Calculated properties

amorphous indium-zinc oxide (1:1 In:Zn), O atom (bonded to 1 In and 2 Zn; 3.98 Å from the defect) at an O vacancy (charge +2; the missing O was bonded to 1 In and 2 Zn; nearest metals Zn at 2.0 Å, In at 2.1 Å, Zn at 2.4 Å, Zn at 3.4 Å and Zn at 3.4 Å) | LAK on r²SCAN geometries (remark: such values missed their lab check; a learned potential made the glass; includes a lasting rearrangement of the glass) | ¹⁷O quadrupole coupling constant (C_Q) 5.04 MHz
protolytic elimination of CH4 from AlH(CH3)2 + CH3CH2OH to form AlH(CH3CH2O)(CH3) in the gas phase | PW6B95-D3(BJ)//ωB97X-D3(BJ) | heat of reaction ΔH at 298 K -147.9 kJ mol⁻¹
a-GeSe, reaction Ge-Ge + H2S → Ge-SH + H-Ge of one molecule with one Ge-Ge bond, at one 2.5 Å bond picked for a low product and as typical, with the attacked Ge bonded to 3 Se and 1 Ge, and the leaving Ge to 4 Ge at angles of 82°, 107° and 112° to the bond | transition-state theory on r²SCAN+rVV10 (remark: not checked against measurements; a learned potential made the glass; no tunnelling or back reaction) | log₁₀(k_0/s⁻¹) at 25 °C, with the zero-point term absorbed into the prefactor k_0 13.7 | log10 of the rate constant in s⁻¹ from the pre-reaction complex at 400 °C 7.3 | log10 of the rate in s⁻¹, normalized per bond, at the equilibrium gas loading for 1 bar and 400 °C -8.5 | log₁₀(k_0/s⁻¹) at 400 °C, with the zero-point term absorbed into the prefactor k_0 13.1 | log10 of the rate constant in s⁻¹ from the pre-reaction complex at 900 °C 9.6 | log10 of the rate in s⁻¹, normalized per bond, at the equilibrium gas loading for 1 bar and 900 °C -2.7
the gas-phase protolysis Pt(acac)2 + (CH3)3CNH2 → Pt((CH3)3CNH)(acac) + Hacac, Hacac: acetylacetone (enol), acac: acetylacetonate | ωB97M-V//ωB97X-D3(BJ) | Eckart κ(T) for the highest transition state at T = 100 °C 1 | Eckart κ(T) for the highest transition state at T = 200 °C 1 | Eckart κ(T) for the highest transition state at T = 300 °C 1 | Eckart κ(T) for the highest transition state at T = 400 °C 1
a single Mn adatom on Mo(110) under 1.5% of biaxial compression | PBEsol (remark: the same calculation in r2SCAN+rVV10 missed its lab check on metal adatoms) | atomic adsorption energy with respect to the isolated atom (negative means binding) -3.705 eV
monoclinic hafnium(IV) oxide (#14), Ta_Hf–Ba_Hf, total magnetization (μB): 0 for q = -1, 1 for q = -2 | HISS | configuration coordinate displacement ΔQ for the -1/-2 transition 2.67 amu^½ Å | maximum ionic displacement between the -1 and -2 charge states 0.27 Å
cubic BN (F-43m) containing 2.7×10²¹ cm⁻³ substitutional Be on B sites (3.12% site fraction), periodic dopants in the neutral charge state, lattice vectors of the r2SCAN-relaxed undoped host | r2SCAN (remark: not checked against measurements) | spin-orbit-induced change in the band-filling energy E_v − E_F of the undoped host at equivalent rigid-band hole doping 0.007 eV
amorphous ZnSnO3, reaction Zn-O + HF → Zn-F + H-O of one molecule with one Zn-O bond, at one 2.09 Å bond picked as typical, with the attacked Zn bonded to 5 O, and the leaving O to 2 Sn and 1 Zn at angles of 97° and 122° to the bond, in the product | r²SCAN+rVV10 (remark: a learned potential made the glass; other bonds change too; the molecule falls apart with no barrier; the attacked bond doesn't fully break) | Zn–O distance (attacked atom to leaving atom) 2.54 Å | Zn–F_mol distance at the attacked Zn 2.04 Å | distance between the F of the molecule and the transferred H 1.39 Å | interatomic distance between the departing O and the migrating H 1.02 Å
molybdenum hemicarbide (Mo2C) (#60), interstitial N diffusion, in its stable configuration N displaces C and occupies its site, along [001], where diffusion is fastest, NH3 and H2 partial pressures of 1 bar each, dilute limit assumed, compound formation neglected | r²SCAN + harmonic transition-state theory (remark: not checked against measurements; the lowest interstitial has a host atom off its site, which may take a high barrier to reach; in the undisturbed crystal it would dissolve less, bind to vacancies more strongly and perhaps move faster; one saddle of the network is mostly a move of host atoms, with an assumed prefactor; reaching this path from the most stable site may cost more) | common logarithm of the permeability coefficient in atoms per metre per second at 100 °C -14.4 | common logarithm of the permeability coefficient in atoms per metre per second at 400 °C 2.6 | common logarithm of the permeability coefficient in atoms per metre per second at 800 °C 10.6
freestanding GaTe monolayer with one Te atom replaced by OH | r²SCAN+rVV10 (remark: such values missed their lab check) | E(+/0) - E_VBM 0.81 eV | E_CBM - E(+/0) 1.04 eV | (+1/0) charge transition level relative to the vacuum level -4.73 eV | E(0/-) - E_VBM 1.23 eV | E_CBM - E(0/-) 0.61 eV | (0/-1) charge transition level relative to the vacuum level -4.30 eV
Si3N4 (β phase) (10-10), bare prior to replacing 2 N with 3 O (0.8 per square nanometre), recoil ejection of O from the surface, momentum imparted along the outward normal to the topmost atom, O, held to the surface by 2 O-Si bonds, 1.32 nm² surface cell at 0 K | r²SCAN molecular dynamics (remark: not checked against measurements) | outward kinetic energy of the emitted oxygen atom far from the surface, estimated for a recoil of 9.445 eV 0.07 eV | outward kinetic energy of the emitted oxygen atom far from the surface, estimated for a recoil of 9.964 eV 0.60 eV | outward kinetic energy of the emitted oxygen atom far from the surface, estimated for a recoil of 12.03 eV 2.73 eV
amorphous indium-gallium oxide (1:1 In:Ga), O atom (bonded to 1 In and 2 Ga; 3.86 Å from the defect) at an O vacancy with one H 3.2 Å away (charge -1; as H on metal; the missing O was bonded to 1 In and 2 Ga; the metals nearest to the vacant site are In at 1.7 Å, Ga at 1.7 Å, Ga at 2.2 Å, Ga at 2.6 Å and Ga at 3.5 Å) | r2SCAN (remark: not checked against measurements; a learned potential made the glass; metals trap two of the electrons, and in HSE06 such forms are almost never as stable as charge +1; includes a lasting rearrangement of the glass; without the cell's charged background, about 0.2 eV higher per unit of positive charge; with the core hole its sign may differ) | initial-state O 1s core-level binding energy shift relative to the O average in the defect-free film -0.38 eV | initial-state ΔBE(O 1s) vs. the same atom without the defect -0.01 eV
decomposition of SiH3N(CH3)2* to N(CH3)2* + SiH3* on PF3-covered Ni/Si-terminated NiSi(111) at 2.6 PF3/nm², periodic surface cell of 1.16 square nanometres | r²SCAN+rVV10//rev-vdW-DF2 (remark: the same calculation in rev-vdW-DF2 missed its lab check on clean surfaces' barriers; the saddle has no imaginary mode on a rigid slab; the layer rearranges into a higher form than its reference, and a lower one may exist) | transition-state energy referenced to the vapour-phase reactant -1.15 eV
zinc-blende GaAs (F-43m), Te on As's site next to a vacancy of Ga, net spin 2 μB at charge 0 and 1 μB at charge -1 | DD-r²SCAN | E(0/-) - E_VBM 0.33 eV | E_CBM - E(0/-) 1.02 eV
Al(CH2CHCH2)(C2H5)2 adsorbed on the Al-terminated NiAl(100) surface | optB88-vdW//rev-vdW-DF2 (remark: the same calculation in rev-vdW-DF2 missed its lab check on binding energies; some starts fell apart, so it may be short-lived) | harmonic free energy of adsorption at 10 Pa and 200 °C -1.40 eV | harmonic free energy of adsorption at 10 Pa and 300 °C -1.08 eV | harmonic free energy of adsorption at 10 Pa and 400 °C -0.76 eV
O vacancy near the interface of monoclinic-phase ZrO2(001) on an amorphous SiO2 layer, 0.5 Å into the monoclinic ZrO2 from interface 2, at a site bonded to 1 Si + 2 Zr, Fermi level at the VBM of monoclinic ZrO2, against O2 molecules | r2SCAN (remark: one site in one model; a nearby site is lower; a lower state of another sort isn't counted; not checked against measurements) | E_f (q = +2) -0.67 eV
adsorbate-free Ru (0001) facet, Ti atom (bonded to 4 I, and to Ru of the surface) of intact adsorbed TiI4, at a coverage of 0.99/nm² | RPBE ΔSCF on r²SCAN+rVV10 geometries (remark: not checked against measurements; partly dissociated, with a bond stretched by over 18%; at best metastable, as a reacted form is lower; less sure for a transition metal in a compound) | core-level Ti 2p3/2 binding-energy shift (relative to Ti bonded to 4 I in gaseous titanium tetraiodide, after adding the adsorbate-free surface's work function) -3.65 eV
gaseous GaMe2(CF3), name: dimethyl(trifluoromethyl)gallium | G0W0@ωB97X-D3(BJ)//ωB97X-D3(BJ) (remark: not checked against measurements) | binding energy of the occupied level numbered 8 from the HOMO, degenerate sets counted once 18.7 eV | binding energy of the occupied level numbered 9 from the HOMO, degenerate sets counted once 19.2 eV | binding energy of the occupied level numbered 10 from the HOMO, degenerate sets counted once 22.3 eV | binding energy of the occupied level numbered 11 from the HOMO, degenerate sets counted once 22.5 eV | binding energy of the occupied level numbered 12 from the HOMO, degenerate sets counted once 22.7 eV | binding energy of the occupied level numbered 13 from the HOMO, degenerate sets counted once 26.5 eV
platinum (Pt) (#225), I_i, a further low-energy defect structure, 6 Pt adjacent to the I atom, which lies 1.97 Å from the closest ideal Pt site | r2SCAN (remark: not checked against measurements; run without spin, though r2SCAN would give the crystal moments; the small cell strains the interstitial, raising its energy) | energy above the r2SCAN most stable configuration, 9-fold Pt-coordinated I with host Pt shifted from its lattice positions, ZPE not included 0.00 eV
diamond-cubic Ge (Fd-3m), Bi on Ge's site next to S on Ge's site, at the measured lattice, charge 0, spin 1/2, about Cs symmetry, nucleus: Ge with 3 Ge at 2.43 to 2.45 Å and 1 Bi at 2.72 Å, 6.18 Å from the atom with the most spin | PBEsol on HSE06 geometries (remark: this charge is never the stable one; sensitive to the k-mesh) | spin density integrated over the atom's Voronoi cell 0.020 electrons
α-cristobalite SiO2(101) surface with 4.9 single silanol groups per nm², band of the C-C stretch of CH3 bonded to C (one mode per cell) at the reacting site after the step O-SiMe3* + AlMe2(OiPr) → O-AlMe(OiPr)* + SiMe4 (earlier: SiMe3(NMe2) binds at O-H and loses NMe2 as HNMe2), slab model with a cell area of 1.6 nm² | r²SCAN+rVV10 (remark: not checked against measurements; the product may have lower forms) | IR intensity per cell with the field normal to the surface 0.0 km/mol
WC (P-6m2), B trapped at a vacancy of C, B next to 6 W and 2 C | RPBE on rescaled r²SCAN geometries (remark: not checked against measurements) | interstitial B–vacancy binding energy without zero-point correction (positive = attractive) 2.55 eV | vacancy trap binding energy for the boron interstitial (attraction positive, r2SCAN ZPVE included) 2.55 eV
one Cl2 molecule on free-standing monolayer h-BN with a 13-atom hole (the three rings about one B) whose 9 rim atoms each carry one H, in its physisorption well | r²SCAN+rVV10 | computed band gap at Γ for a periodic sheet of 92 atoms 1.18 eV
SiH2I2* dissociation to SiHI2* + H* on the Ti5Si3(0001) surface exposing both Si and Ti | harmonic transition-state theory on optB88-vdW//rev-vdW-DF2 (remark: the same calculation in rev-vdW-DF2 missed its lab check on barriers; the program warned about an electronic state; the barrier may be too low, as DFT didn't follow the whole path; it probably has a faster way to split) | log10 of the reverse rate constant in s⁻¹ at 300 °C, per site at unit coverages -1.1 | log10 of the reactive sticking coefficient at 300 °C 0.0